Calculated properties

At the LDA level, vanadium-site Ta (Ta_V) in Ti2VMo5 (I4/mmm) (1-in-4 replacement) shows a density of states within about 0.4 eV of the Fermi energy of 1.026 states/eV per atom.

At the r²SCAN level, a neutral Ag-on-Mg antisite (Ag_Mg) (site 2 of 2) in Mg2Ag3Cd3 (P-6m2) (24-atom supercell) (remark: doubtful) shows a density of states within about 0.4 eV of the Fermi energy of 0.268 states/eV per atom.